Formula & Functional & Remark & Gate electrode EWF [eV] \\
\hline
ReZr/Al$_2$O$_3$ stack & r2SCAN & a learned potential made the glass; this method failed a lab check: effective work function on HfO₂ & 3.66 \\